β-Si3N4(0001) (6.0 NH2/nm², 6.0 NH/nm²), Hf atom (in Cl3Hf; bonded to 3 Cl, and to 4 N of the surface) of the adsorbed product of the step N-H* + HfCl4 → N-HfCl3* + HCl, surface concentration Γ = 0.67 nm⁻² / r2SCAN+rVV10 (remark: the product may have lower forms) / minimum bond distance r_min(Hf–Cl) 2.44 Å / maximum Hf–Cl bond length 2.52 Å / distance from Hf to the nearest surface N atom 2.10 Å / longest adsorbate–surface Hf–N bond 2.51 Å / vertical offset Δz from the highest non-H atom of the pre-adsorption surface 0.6 Å
θ-TaN(0001), with a full layer of NH in the places of the next N, Hf atom (in Cl3Hf; bonded to 3 Cl, and to 3 N of the surface) of the adsorbed product of the step N-H* + HfCl4 → N-HfCl3* + HCl, surface concentration Γ = 1.12 nm⁻² / r2SCAN+rVV10 (remark: an idealized termination; the product may have lower forms) / minimum bond distance r_min(Hf–Cl) 2.41 Å / maximum Hf–Cl bond length 2.49 Å / distance from Hf to the nearest surface N atom 2.08 Å / longest adsorbate–surface Hf–N bond 2.30 Å / vertical offset Δz from the highest non-H atom of the pre-adsorption surface 1.5 Å
Si(100)-(2×1), with one NH2 and one H on each dimer, and every NH2 on the same side of the row, Hf atom (bonded to 4 Cl, and to 2 N of the surface) of intact adsorbed HfCl4, coverage 0.85 per nm² / r2SCAN+rVV10 / minimum bond distance r_min(Hf–Cl) 2.36 Å / maximum Hf–Cl bond length 2.42 Å / bond length between adsorbate Hf and surface N 2.41 Å / vertical offset Δz from the highest non-H atom of the pre-adsorption surface 1.5 Å
bare W(110), Hf atom (in Cl3Hf; bonded to 3 Cl, and to 4 W of the surface) of the adsorbed product of the step HfCl4 → HfCl3* + Cl*, coverage 0.88 per nm² / r2SCAN+rVV10 (remark: the product may have lower forms) / minimum bond distance r_min(Hf–Cl) 2.34 Å / maximum Hf–Cl bond length 2.43 Å / distance from Hf to the nearest surface W atom 2.76 Å / longest adsorbate–surface Hf–W bond 3.32 Å / vertical offset Δz from the highest non-H atom of the pre-adsorption surface 2.4 Å